{"formula": "Pd₅NiGeSi₂", "sg": "Amm2", "case": "(010) surface, 16.9-Å-thick slab", "xc": "r²SCAN", "γ_surf [J/m2]": 1.5}
{"formula": "Al2AsSb", "sg": "P3m1", "case": "(11-20) surface, 6.3 Å film", "xc": "HSE06", "γ_surf [J/m2]": 0.6}
{"formula": "ordered MoSi₀.₅Ge₁.₅", "sg": "Cm", "case": "(010) surface, 6.5-Å-thick slab", "xc": "r²SCAN", "γ_surf [J/m2]": 2.3}
{"formula": "SrRuSi₂", "sg": "P2₁/m", "case": "(010) surface, 8.1-Å-thick slab", "xc": "r²SCAN", "γ_surf [J/m2]": 1.2}
{"formula": "CrAl", "sg": "Imma", "case": "(110) surface, 3.7 Å film", "xc": "PBEsol", "γ_surf [J/m2]": 2.6}
{"formula": "Rh₅AgIn₄", "sg": "P4/mmm", "case": "(110) surface, 9.0-Å-thick slab", "xc": "r²SCAN", "γ_surf [J/m2]": 1.4}
{"formula": "Y₄RuPt₃", "sg": "P4/mmm", "case": "(110) surface, 4.8-Å-thick slab", "xc": "PET-OMat-S (machine-learned potential)", "γ_surf [J/m2]": 1.0}
{"formula": "CsGaCl₃", "sg": "P1̄", "case": "(010) surface, 6.6-Å-thick slab", "xc": "SevenNet-l3i5 (machine-learned potential)", "γ_surf [J/m2]": 0.1}
{"formula": "PbSnTe2", "sg": "R3m", "case": "(11-20) surface, 4.4 Å film", "xc": "PET-OMat-S (machine-learned potential)", "γ_surf [J/m2]": 0.2}
{"formula": "Pt₈Te", "sg": "I4/mmm", "case": "(001) surface, 4.0-Å-thick slab", "xc": "mBEEF", "remark": "doubtful: it includes the strain energy of another functional's geometry", "γ_surf [J/m2]": 1.6}
{"formula": "YbCr₂Si₂", "sg": "I4/mmm", "case": "(100) surface, 7.4-Å-thick slab", "xc": "r²SCAN", "remark": "doubtful", "γ_surf [J/m2]": 1.3}
{"formula": "TaRh2Al", "sg": "P4/mmm", "case": "(110) surface, 10.2 Å film", "xc": "BEEF-vdW", "remark": "doubtful: it includes the strain energy of another functional's geometry", "γ_surf [J/m2]": 2.4}
{"formula": "Cs₂LiIrBr₆", "sg": "P3̄m1", "case": "(112̄0) surface, 11.2-Å-thick slab", "xc": "HSE06", "γ_surf [J/m2]": 0.1}
{"formula": "Mn₃IrSi", "sg": "P2₁3", "case": "(001) surface, 12.5-Å-thick slab", "xc": "PBEsol", "remark": "doubtful", "γ_surf [J/m2]": 2.0}
{"formula": "Ta₄Mo", "sg": "I4/m", "case": "(100) surface, 14.6-Å-thick slab", "xc": "r²SCAN", "γ_surf [J/m2]": 3.0}
{"formula": "MgHfPt₂Bi₂", "sg": "I4̄2d", "case": "(110) surface, 9.1-Å-thick slab", "xc": "HSE06", "remark": "doubtful: it includes the strain energy of another functional's geometry", "γ_surf [J/m2]": 1.1}
{"formula": "YPo", "sg": "Fm-3m", "case": "(001) surface, 9.4 Å film", "xc": "r²SCAN", "γ_surf [J/m2]": 0.3}
{"formula": "PtCuAl₄", "sg": "C2/m", "case": "(001) surface, 21.1-Å-thick slab", "xc": "SG4", "remark": "doubtful: it includes the strain energy of another functional's geometry", "γ_surf [J/m2]": 2.0}
{"formula": "CaMnSb2", "sg": "P4/nmm", "case": "(100) surface, 8.6 Å film", "xc": "HISS", "remark": "not the ground state; doubtful: it includes the strain energy of another functional's geometry", "γ_surf [J/m2]": 1.0}
{"formula": "Ga₂GeTe", "sg": "I4̄2d", "case": "(110) surface, 8.4-Å-thick slab", "xc": "PBEsol", "γ_surf [J/m2]": 0.6}
{"formula": "Pt₄Cu₃Al₃", "sg": "P3m1", "case": "(112̄0) surface, 8.3-Å-thick slab", "xc": "HSEsol", "remark": "doubtful: it includes the strain energy of another functional's geometry", "γ_surf [J/m2]": 1.5}
{"formula": "BaZnOS", "sg": "Pca21", "case": "(100) surface, 12.5 Å film", "xc": "HSE06", "γ_surf [J/m2]": 0.3}
{"formula": "Hg₃S₂Te", "sg": "Cc", "case": "(010) surface, 6.5-Å-thick slab", "xc": "r²SCAN", "γ_surf [J/m2]": 0.2}
{"formula": "CdSbP", "sg": "C2", "case": "(100) surface, 4.4 Å film", "xc": "MS0", "remark": "doubtful: it includes the strain energy of another functional's geometry", "γ_surf [J/m2]": 0.4}